Simulation summary

Formula	Space group	Case	Method	Remark	Result	expt.
LaAg2Al2	I4/mmm	+1% uniaxial strain along [110]	r²SCAN	-	a 4.550 Å; unit cell dimension c 10.42 Å; mass per unit volume 6.288 g/cm^3; mean nearest-neighbor separation 2.768 Å; shortest center-to-vertex distance in the La coordination polyhedron 3.445 Å; longest La–X distance (X = first-shell neighbor) 3.482 Å	-
Zr2Sn2PtS10	P-3m1	at 0.5 GPa	PET-OMat-S+D3(BJ) (machine-learned potential)	-	V/N 20.9 Å^3/atom	-
Zr6CdAg	Pm-3	-	r²SCAN	-	DOS within ~0.2 eV of EF 1.086 states/eV per atom	-
CsK3Te2	P-4m2	-	LDA	-	calculated Eg (direct) 1.789 eV	-
Ga2Al2N3Sb	C2	-	r²SCAN	-	average distance from the N site to its 4 nearest neighbors 2.013 Å	-
Ta2HfMoP4	Pmm2	-	GGA-PBEsol	-	compression modulus 200 GPa	-
Mg2CdZnO4	P-4m2	under uniaxial strain of +0.5% in the [001] direction	SevenNet-0 (machine-learned potential)	-	V/N 13.4 Å^3/atom	-
γ-H4NBr	P4/nmm	uniaxially strained by +1.5% along [100], zero transverse strain	HSE06+D3	-	mean nearest-neighbor separation 1.254 Å; shortest center-to-vertex distance in the H coordination polyhedron 1.032 Å; longest H–X distance (X = first-shell neighbor) 1.032 Å	-
Ge2Sb2S2Te3	R3m	-	r2SCAN+rVV10	-	mass per unit volume 5.658 g/cm^3; mean nearest-neighbor separation 2.784 Å; a 4.058 Å; unit cell dimension c 51.59 Å; mean distance between the Sb site and its first-shell neighbors 2.923 Å	-
RbO4Cl	I-42m	-	HSE06	-	calculated band gap 7.53 eV	-
TiZrSnS6	Cm	-	rVV10	-	orientationally averaged effective hole mass (harmonic average) 0.742 m₀; maximum zone-centre phonon frequency ω_max of the modelled cell 342.6 cm⁻¹	-
dizirconium silicide	I4/mcm	(001)-plane biaxial strain: -1.6%	PET-OMat-S (machine-learned potential)	-	E_strain 7.254 meV per atom; average in-plane stress (tensile positive) -3.826 GPa	-
B2Al4N3As3	P3m1	-	HSE06	-	DOS within ~0.4 eV of EF 0.149 states/eV per atom	-
CaMgIn	P4/nmm	at 1 GPa	r²SCAN	without LO-TO splitting	top zone-centre optical mode 246 cm⁻¹	-
MgLa2SiO6	I4/m	(001)-plane biaxial strain: -1.2%	r²SCAN	-	lowest optical-branch frequency at the BZ center (negative for an imaginary mode) 50.35 cm⁻¹; average high-frequency dielectric constant 4.376; long-wavelength index of refraction (isotropic average) 2.092; birefringence Δn (ne − no) 0.037	-
Sc2AlF9	P-3m1	(0001)-plane biaxial strain: -1.6%	GGA-PBEsol	-	V/N 14.5 Å^3/atom	-
Y3BiO7	Cmcm	-	r²SCAN	-	ΔEf -3.00 eV/atom	-
Pb2CdSnTe4	P4mm	(110)-plane biaxial strain: -1.6%	optPBE-vdW	-	V/N 32.8 Å^3/atom	-
TaNbWCu3	Pm	-	r²SCAN	-	mass per unit volume 12.46 g/cm^3; mean nearest-neighbor separation 2.634 Å; a 4.741 Å; b 2.697 Å; unit cell dimension c 6.764 Å; interaxial angle β in the conventional cell 92.47 degrees	-
AlB2	P6/mmm	+2.4% uniaxial strain along [11-20]	r²SCAN	-	unit cell dimension c 3.267 Å; mass per unit volume 3.119 g/cm^3; mean nearest-neighbor separation 1.941 Å; shortest center-to-vertex distance in the B coordination polyhedron 1.725 Å; longest B–X distance (X = first-shell neighbor) 1.757 Å; strain averaged over the two transverse directions -0.112 %	unstrained AlB2 (hexagonal, P6/mmm): a = 3.005, c = 3.25 Å, density 3.19 g/cm³ (X-ray)
GaInS3	Cmc21	-	HSE06+D3(BJ)	-	maximum zone-centre phonon frequency ω_max of the modelled cell 406.8 cm⁻¹	-
Ga2AlNP2	Imm2	(001)-plane biaxial strain: -3%	revPBE0	-	calculated Eg (direct) 1.588 eV	-
HfV2Rh9	P-3m1	(0001)-plane biaxial strain: -0.8%	MACE-MPA-0 (machine-learned potential)	without LO-TO splitting	top zone-centre optical mode 242 cm⁻¹	-
MgZnCd2Te4	Pm	-	LDA	-	ΔEf -0.48 eV/atom	-
PdCu4In	F-43m	-	GGA-PBEsol	-	ΔEf -0.10 eV/atom	-
WRe2O8	P-3m1	-	rVV10	-	DOS within ~0.4 eV of EF 0.368 states/eV per atom	-
LuPtP	P-6m2	-	GGA-PBEsol	-	DOS within ~0.2 eV of EF 0.366 states/eV per atom; mean carrier speed at the Fermi energy 5.992 10⁵ m/s; Drude ħω_p (rms average over x, y and z) 4.647 eV; ωp (basal plane) 4.397 eV; intraband plasma frequency ωp (E ∥ c) 5.111 eV; directionally averaged resistivity–mean free path product 15.67 10⁻¹⁶ Ω m²	-
Sn3Si5GeC3	Cm	-	r²SCAN	-	avg. NN distance (Ge) 1.999 Å; avg. NN distance (Si) 2.138 Å	-
CdZn7S7Se	P3m1	-	rMS-RPBEl	-	orientationally averaged effective hole mass (harmonic average) 0.492 m₀	-
NbRu3Si4	R3	in the NbCo3Si4 lattice	TM	-	DOS within ~0.2 eV of EF 0.483 states/eV per atom	-
In3BP3Sb	Amm2	-	r²SCAN	-	mass per unit volume 4.979 g/cm^3; mean nearest-neighbor separation 2.307 Å; a 4.061 Å; b 8.055 Å; unit cell dimension c 11.62 Å; average distance from the In site to its 4 nearest neighbors 2.588 Å	-
RbIn2ClBr2	I4/mmm	-	PET-MAD-S 1.6 (machine-learned potential)	without LO-TO splitting	top zone-centre optical mode 119 cm⁻¹	-